DFT results

When Na2PdCr2O8 (P-1) is calculated with r²SCAN, the average volume per atom is 13.7 A^3/atom.
When YSrB12 (Fm-3m) is calculated with r²SCAN, the real part of the dielectric function at 633 nm is 4.2 and the imaginary part of the dielectric constant at a wavelength of 633 nm is 1.1.